First-principles data

rhombohedral LiDy2NbO6 (space group R3) by HSEsol → enthalpy of formation -3.25 eV atom⁻¹
orthorhombic CoMn2O3 (space group Cmc21) by r2SCAN+U → enthalpy of formation -1.72 eV atom⁻¹
trigonal SbSe (space group P-3m1) by vdW-DF-cx → enthalpy of formation -0.21 eV atom⁻¹
tetragonal LaAg2GaS4 (space group I-42m) by HSE06+D3 → enthalpy of formation -1.09 eV atom⁻¹